Calculations on a Zn atom (bonded to 4 O; 3.49 Å from the defect) at an O vacancy (charge 0; the missing O was bonded to 2 In, 1 Ga and 1 Zn; nearest metals Zn at 1.8 Å, Ga at 1.9 Å, In at 2.6 Å, In at 2.6 Å and Ga at 3.3 Å) in InGaZnO4 in a low-density amorphous state at 4.75 g/cm³ with DFT (r2SCAN) (remark: such values missed their lab check; a learned potential made the glass) yield a ⁶⁷Zn quadrupolar coupling constant C_Q of 29.1 MHz and a η_Q of 0.35.